DFT results

tetragonal GaSc2Si2 in P4/mbm
functional: r2SCAN meta-GGA
reflectivity for light of wavelength 450 nm: 57 %
reflectivity for light of wavelength 550 nm: 53 %
reflectivity for light of wavelength 633 nm: 53 %
reflectivity for light of wavelength 650 nm: 52 %

monoclinic C6H4BrNO in P21/c
functional: r²SCAN+rVV10
calculated direct band gap: 2.93 eV